First-principles data

Task: estimate the r2SCAN+U+rVV10 result for CrSbO2F6 in #2.
Answer: size of the spin moment per chromium atom with spin-orbit interaction included 0.80 Bohr magnetons

Q: What does r2SCAN+rVV10 give for RbAgPaTe3 in #11?
A: The VBM-referenced center of mass of the occupied Pa 5f partial DOS is -0.72 eV, the number of 5s electrons per tellurium atom in filled states is 1.7, the VBM-referenced center of mass of the occupied Te 5s partial DOS is -10.96 eV, the number of 5p electrons per tellurium atom in filled states is 4.6 and the VBM-referenced center of mass of the occupied Te 5p partial DOS is -2.48 eV.

Q: What does r2SCAN+rVV10 give for C16H16BrNO3 in P-1?
A: The average Bader volume of C is 10.0 Å³, the average Bader volume of H is 6.3 Å³, the average Bader volume of O is 13.4 Å³, the average Bader volume of N is 15.1 Å³ and the average Bader volume of Br is 36.6 Å³.

Q: What does r2SCAN+rVV10 give for C13H14BN3O in #1?
A: The number of 2p electrons per oxygen atom in filled states is 4.6, the VBM-referenced center of mass of the occupied O 2p partial DOS is -2.80 eV, the number of 2p electrons per nitrogen atom in filled states is 3.5 and the VBM-referenced center of mass of the occupied N 2p partial DOS is -2.93 eV.

Task: estimate the r2SCAN+rVV10 shifted to the HSE06 gap result for LiGe3SbTe5 in R3m.
Answer: computed absorption threshold measured from the band-gap energy 0.05 eV, photon energy hν at the 10 per micron onset of direct absorption 1.27 eV, absorption coefficient at 589 nm from direct transitions 110 per μm and ideal solar conversion efficiency of a 0.5 micron thick PV cell without phonon-assisted absorption 29.9 %

Task: estimate the r²SCAN result for Ge2TeSe in #166.
Answer: Ge-site V_zz -0.048 ×10²¹ V/m², quadrupole asymmetry parameter for germanium 0.00, absolute value of the nuclear quadrupole coupling constant of germanium 0.225 MHz, highest nuclear quadrupole resonance frequency of germanium 0.038 MHz, Te-site V_zz 4.37 ×10²¹ V/m² and quadrupole asymmetry parameter for tellurium 0.00

Task: estimate the r2SCAN+rVV10 result for La6Sn2TeSe3 in C2/m.
Answer: number of 5p electrons per tin atom in filled states 3.0, Sn 5p-band center vs. E_F (occupied states) -1.28 eV, number of 5s electrons per tellurium atom in filled states 1.6, Te 5s-band center vs. E_F (occupied states) -11.99 eV, number of 5p electrons per tellurium atom in filled states 4.4 and Te 5p-band center vs. E_F (occupied states) -3.69 eV

Task: estimate the r²SCAN result for KNd2CuS4 in #63.
Answer: K-site V_zz 0.66 ×10²¹ V/m², quadrupole asymmetry parameter for potassium 0.60, absolute value of the nuclear quadrupole coupling constant of potassium 0.960 MHz, highest nuclear quadrupole resonance frequency of potassium 0.508 MHz, Cu-site V_zz -2.00 ×10²¹ V/m² and quadrupole asymmetry parameter for copper 0.87

Q: What does r2SCAN+rVV10 give for CaIn2SnBr6 in #146?
A: The minimum Ca–Br interatomic distance is 2.86 Å, the minimum Sn–Br interatomic distance is 2.94 Å and the minimum In–Br interatomic distance is 3.29 Å.

Task: estimate the r²SCAN result for Y2IrSi3 in #69.
Answer: reflectance at a wavelength of 450 nm 47 %, reflectance at a wavelength of 550 nm 45 %, reflectance at a wavelength of 633 nm 45 % and reflectance at a wavelength of 650 nm 45 %

Q: What does r²SCAN give for Hf3Co2In3 in P-62m?
A: The absolute value of the nuclear quadrupole coupling constant of cobalt is 37.7 MHz, the highest nuclear quadrupole resonance frequency of cobalt is 8.08 MHz, the In-site V_zz is -9.09 ×10²¹ V/m², the quadrupole asymmetry parameter for indium is 0.62, the absolute value of the nuclear quadrupole coupling constant of indium is 170 MHz and the highest nuclear quadrupole resonance frequency of indium is 27.4 MHz.

Q: What does r²SCAN give for CaCoRuC2 in #119?
A: The computed energy band gap is 0.0 eV.